{"formula": "(11-20) hexagonal Cu1 Ni5 surface", "sg": "P-6m2", "case": "film 3.7 angstroms in thickness", "xc": "DFT (PBEsol)", "WF [eV]": 4.60}
{"formula": "cubic Au1 Pd1 Ti6", "sg": "Pm-3", "case": "neutral vacant Pd site (VPd), cell size N_atoms = 32", "xc": "OFR2", "density of electronic states g(E) within roughly 0.4 eV on either side of the Fermi level [states/eV per atom]": 1.209}
{"formula": "CrRh6Pd", "sg": "P4/mmm", "xc": "DFT (r2SCAN)", "remark": "doubtful", "cell length a [angstrom]": 3.810, "c-axis lattice parameter [angstrom]": 7.627, "mass per unit volume [g/cm³]": 11.64, "nearest-neighbor distance averaged over all atoms [angstrom]": 2.669, "average distance from Rh to its 12 nearest neighbors [angstrom]": 2.695}
{"formula": "monoclinic C6 Ca1 Mg3", "sg": "Pm", "xc": "AFQMC", "cohesive energy [eV per atom]": 5.140}